DFT results

crystal  symmetry  system  functional  remark  result
Br-covered GaAs(110) at a coverage of 4.4 Br atoms/nm², starting from the clean surface  -  lateral cell area of 1.35 nm²  r2SCAN+rVV10  a rebuilt layer, which a real surface needn't reach; this method missed its lab check on level shifts  E_HOMO of the slab's top half (vs. vacuum level) -5.99 eV; lowest unoccupied eigenvalue of the upper half of the slab, aligned to the vacuum level -4.65 eV
polar orthorhombic (Pca21) Hf0.5Zr0.5O2  -  (101) film at -2% biaxial strain, one quasi-random Hf16Zr16O64 cell, uniform polarization reversal with oxygen crossing the cation planes, through Pbcm  HSE06 on r2SCAN+rVV10 geometries  -  calculated energy band gap (at the transition state) 5.72 eV
Ru(0001) with 1 ML of H in fcc sites  -  N atom (in a molecule with no bond to the surface; bonded to 2 C and Si) of intact adsorbed SiMe3(NMe2), 0.99 nm⁻² coverage  r2SCAN on r2SCAN+rVV10 geometries  -  ground-state Bader charge of N -1.49 e
h-BN  -  Si_B–C_B, at the measured lattice, charge +1, spin 1/2, about C1 symmetry, nucleus: B with 3 N at 1.43 to 1.46 Å, 2.64 Å from the atom with the most spin  r2SCAN on HSE06 geometries  -  C_Q(¹¹B) 3.70 MHz; net unpaired spin inside the atomic Voronoi polyhedron 0.007 electrons
amorphous In-Zn oxide (In:Zn = 2:1)  -  O atom (neighbours Zn at 1.98 Å (which has 4 O), In at 2.20 Å (6 O), In at 2.26 Å (5 O), Zn at 2.27 Å (5 O)), defect-free, quenched sample 4, 1 eV broadening, energy scale calibrated to ZnO's measured peak  r2SCAN with half a core hole  such values missed their lab check; a learned potential made the glass  O K-edge absorption threshold (taken at a cross-section of 0.25 Mb) 531.41 eV; O K-edge absorption centroid position in the 528–548 eV window 537.91 eV; position of the 1st of 3 absorption peaks at the O K edge 534.3 eV; energy of the 2nd of 3 peaks in the O K-edge XANES 537.3 eV; O K-edge absorption peak energy (3rd of 3 peaks) 544.2 eV
ZnTe  F-43m  H on Te's site, charge +1, H relaxed off the site, like an interstitial beside a vacancy, no free-carrier scattering, 1e20 defects/cm³  r2SCAN + T-matrix and Boltzmann transport  this method missed its lab check on dopants that give free carriers  κ_lat at room temperature with the defects modeled as pure mass disorder 14.4 W/mK
wurtzite GaN  -  Mn_Ga–Cd_Ga, charge -1, spin 2, about Cs symmetry, nucleus: Ga with 4 N at 1.92 to 1.96 Å, 3.2 Å from the atom with the most spin, mean of 2 alike  PBEsol on HSE06 geometries  the isotropic part lacks core polarization  ⁶⁹Ga isotropic hyperfine coupling 17.6 MHz; dipolar hyperfine coupling T(⁶⁹Ga) (A∥ = A_iso + 2T) 1.03 MHz
InGaZnO4 (amorphous)  -  O atom (bonded to 1 In, 1 Ga and 1 Zn; to 1 In, 1 Ga and 2 Zn without the defect; 3.23 Å from the defect) at an O vacancy with one H 2.7 Å away (charge -1; as H on metal; the missing O was bonded to 1 In and 2 Zn; the metals nearest to the vacant site are Zn at 1.2 Å, Zn at 1.8 Å, In at 2.3 Å, Ga at 2.9 Å and Ga at 2.9 Å)  DFT (r2SCAN)  not checked against measurements; a learned potential made the glass; metals trap two of the electrons, and in HSE06 such forms are almost never as stable as charge +1; without the cell's charged background, about 0.2 eV higher per unit of positive charge; with the core hole its sign may differ  initial-state O 1s core-level binding energy shift relative to the O average in the defect-free film -0.41 eV; initial-state ΔBE(O 1s) vs. the same atom without the defect -0.18 eV
α-Al2O3  -  H_i–Zr_Al, lowest-energy configuration for each charge state  hybrid DFT (HSE06)  the supercell may bias an open shell's anisotropy; not checked against measurements  dΔE_f/dε for (001) in-plane biaxial strain (positive in tension), q = -1, ε_F = 0 at the VBM -594 meV/%; strain sensitivity of the defect formation energy under [100] uniaxial tensile stress, signed minimum over orientations (q = -1, Fermi level at VBM) -214 meV/%; maximum strain derivative of the defect formation energy over orientations, uniaxial tension along [100], charge state -1, Fermi level at the VBM -201 meV/%
an α-In2Se3-type monolayer of Al2S2Se (S-Al-S-Al-Se from the bottom)  -  relaxed from a polar start, fourfold metal below and sixfold above  DFT (r2SCAN)  not checked against measurements  lattice constant 3.639 Å; distance between the top and bottom atomic planes 5.89 Å; z_X,mid − (z_M1 + z_M2)/2 0.335 Å; out-of-plane dipole moment per unit area P_2D (positive upward) -19.16 pC/m; ΔV (vacuum above minus vacuum below) -2.164 V
freestanding (0001)-oriented film of wurtzite ZnO (P63mc, 6 cation layers thick)  -  adsorption of OH⁻ at the positive polar face and H⁺ at the opposite face, each at an areal density of 1 per 36 Å², 2×2 cell  r2SCAN+rVV10  not checked against measurements; includes the effect of the field from its faces' net charge  excess normal force per unit width per face along the 6.46 Å cell edge (positive in tension) -3.37 N/m; half the slab's total excess 2D stress perpendicular to the 6.46 Å lattice vector (tensile positive) -3.38 N/m; unsigned excess shear stress τ per film face along the cell's 6.46 Å side 0.00 N/m
gas-phase protolysis TiCpCl3 + HI → TiCl3I + CpH  -  -  PBE0-D3(BJ)//ωB97X-D3(BJ)  the same calculation in ωB97M-V missed its lab check on transition metals' reaction enthalpies  heat of reaction ΔH at 298 K 38.9 kJ/mol
reaction Rh(cod)(Cp)* → Rh(cyclo[CCHCHCHCH])(cod)* + H* on Rh(111) precovered with 7.6 O per nm²  -  1.57 nm² cell, cod: 1,5-cyclooctadiene  optB88-vdW//rev-vdW-DF2  the same calculation in rev-vdW-DF2 missed its lab check on clean surfaces' barriers; the layer rearranges into a higher form than its reference, and a lower one may exist; the layer has a lower arrangement that the search missed; the search may have missed a lower arrangement of the layer  activation barrier relative to the adsorbed reactant 0.64 eV
clean m-HfO2(001)  -  F atom (bonded to Xe, and to Hf of the surface) of intact adsorbed XeF2, 0.95 nm⁻² coverage  PBEsol ΔSCF on r2SCAN+rVV10 geometries  its lab check passed, but had no case like this; the surface is metastable, as it has a lower form; at best metastable, as a reacted form is lower; less sure, as electrons probably drifted into a level that the hole pulls down  F 1s core-level binding energy (CLBE, from the surface's pre-adsorption vacuum level, aligned to one measured peak) 691.09 eV
sphalerite (ZnS)  -  Fe_i  hybrid DFT (HSE06)  a lower state may be missing; this method missed its lab check  most positive thermodynamically stable charge state 2 e; q_min (lowest stable charge state) 0.00 e
V2N  P-31m, no. 162  single additional W atom, on a V site, having kicked out the V atom  DFT (r2SCAN)  -  QTAIM atomic charge q(W) -0.10 e; atomic magnetic moment of tungsten 0 Bohr magnetons; Ω_rel 17.3 Å3; minimum W-N distance 2.04 Å; minimum W-V distance 2.60 Å